Calculated properties

Compound  Symmetry  Method  ion-clamped dielectric constant  Refractive index  Linear birefringence  Normal-incidence reflectance below the band gap  Electronic polarizability [Å³ per formula unit]
LiMo$_2$SbO$_8$  C2/c, #15  HSE06  4.65  2.16  0.145  0.134  19.2